Simulation summary

At the r2SCAN ΔSCF on r2SCAN+rVV10 geometries level, a C atom (bonded to 3 H and Al; one of 2 alike) of intact adsorbed AlMe3 on dehydrated a-SiO2 (strained, exposed Si sites, 1.4 free OH nm⁻²) (surface coverage 0.69 nm⁻²) (remark: its lab check passed, but had no case like this; one small patch, and a learned potential made the glass; the surface is metastable, as it has a lower form; partly dissociated, with a bond stretched by over 18%; at best metastable, as a reacted form is lower) shows a C 1s core-electron binding energy (CEBE) from the adsorbate-free substrate's vacuum level on a scale anchored to one measured line of 289.67 eV.